DFT results

Within SevenNet-0 (machine-learned potential), rhombohedral Pd3Co2AgIn2 (space group R3m) is found to have a formation energy from the elements of -0.1 eV/atom.
trigonal V6CrGe (space group P-3) was studied in PET-OMat-S (machine-learned potential), where its Voigt–Reuss–Hill shear modulus equals 76.76 GPa, its Hill-averaged Young's modulus equals 202.4 GPa, its Γ-point frequency of the computational cell's topmost phonon branch equals 315.3 cm-1, its configurational energy (Pm-3 ordering taken as zero) equals -20.45 meV per atom, its VRH Poisson's ratio equals 0.318 and its aggregate compressional wave velocity V_P equals 6.538 km/s.
LaCuV2O7Cl (space group P4/mmm) was studied in DFT-PBEsol, where its formation energy from the elements equals -2.3 eV/atom.
orthorhombic Ba2ZnSn (space group Imm2) was studied in DFT-PBEsol (remark: doubtful), where its mean density of states in a window of roughly ±0.2 eV centred on E_F equals 0.759 states/eV per atom.